HSE06 hybrid DFT run on alpha-quartz SiO2 in P3221, B on Si's site next to Mg on Si's site (remark: the host may rearrange around B_Si–Mg_Si(+2)) finished: trap level Et − Ev (2+/0) = 0.10 eV, trap depth Ec − Et (2+/0) = 7.69 eV
r2SCAN meta-GGA run on spinel Co2NiS4, (111) surface, outermost layer Co, subsurface Ni and, on the other side, outermost layer Ni, subsurface 3 S finished: average surface energy = 1.18 J m-2, mean direction-averaged surface stress (tensile positive) = 0.0 N/m